Simulation summary

Calculations on Mg on Si's site in beta-Si3N4 (P63/m) (neutral, 2 unpaired electrons) with hybrid DFT (HSE06) (remark: its small supercell probably lowers the symmetry; the force constants are rough) yield a stretching force constant between magnesium and each of its 2 nearest nitrogen atoms of 12.5 eV/Å², a spring constant for stretching between magnesium and the 3rd closest nitrogen atom of 10.0 eV/Å² and a Mg–N stretching force constant for the 4th nearest N atom of 7.7 eV/Å².